ordered Hf0.5Zr0.5O2 (Pc, no. 7)
functional: vdW-DF-cx
remark: doubtful
directionally averaged hole effective mass (harmonic mean): 2.916 m_0

Br2 Co1, two-dimensional crystal, two layers, parallel, Br over Co
functional: HSEsol
remark: doubtful: the run may have ended in a false, metastable or unconverged electronic or spin state
CBM depth below vacuum: 4.1 eV

Ga1 Se1, two-dimensional crystal, two layers, parallel, Se over Se
functional: r2SCAN+D3(BJ)
interlayer binding energy E_b of the two sheets: 0.167 J m⁻²

La1 O8 Sc1 Ta2 (Cm, no. 8)
functional: PBEsol
E_f: -3.2 eV per atom

CdHgZn2Se2Te2 (Pc), 2 + 2 superlattice
functional: Stillinger-Weber (force field)
G_Hill: 23.34 GPa
polycrystalline Young's modulus (Hill): 61.18 GPa
Poisson's ratio (Voigt–Reuss–Hill average): 0.310
polycrystalline P-wave velocity: 3.666 km/s
aggregate shear-wave velocity V_S: 1.922 km/s
Θ_D (elastic): 210.4 K

A15 Nb3Al (Pm-3n)
functional: BLYP
electronic DOS in a window of about ±0.4 eV centered on the Fermi energy: 1.282 states/eV per atom

ordered Zn0.5Cd0.5Te (P3m1, no. 156), 4 + 4 superlattice
functional: PBE
electron effective mass: 0.06 m_0

ordered MoTe0.5S0.5Se (R3m, no. 160), 1 + 1 superlattice
functional: LDA
electron effective mass: 0.69 m_0

H2Cd2O2BrCl (P3m1), 1 + 1 superlattice
functional: GW (G0W0@PBE)
calculated electronic band gap: 3.5 eV

CoNiSi2Ge2 (P4/mmm), 2 + 2 superlattice
functional: PET-OMat-S (machine-learned potential)
V/N: 14 Å³ per atom

S2 Se2 Ta1 W1 (P-6m2, no. 187), 2 + 2 superlattice
functional: PBE+D3(BJ)
ρ: 8.440 g cm⁻³
nearest-neighbor distance averaged over all atoms: 2.501 Å
lattice parameter a: 3.289 Å
c: 12.32 Å
average nearest-neighbor distance around S (CN = 3): 2.465 Å
average nearest-neighbor distance around Se (CN = 3): 2.536 Å

PbSiCSn (Pmn21)
functional: MACE-MPA-0 (machine-learned potential)
E_f: 0.2 eV per atom

hexagonal delafossite CuScO2
functional: optB88-vdW
calculated electronic band gap: 2.4 eV
measured: CuScO2 (phase not stated): band gap 3.5 eV

S2 Sn1, two-dimensional crystal, two layers, turned 180°, S over Sn
functional: PBE+D3(BJ)
CBM depth below vacuum: 5.3 eV

Ru2Ni2GeSi3 (Pm)
functional: PBE
ρ: 7.437 g cm⁻³
nearest-neighbor distance averaged over all atoms: 2.367 Å
lattice parameter a: 5.637 Å
lattice parameter b: 3.070 Å
c: 6.146 Å
angle between the a and c axes of the conventional cell: 90.25 °

CaLaPbSn5 (Pmm2), 1 + 1 superlattice
functional: PBEsol
electronic DOS in a window of about ±0.4 eV centered on the Fermi energy: 0.470 states/eV per atom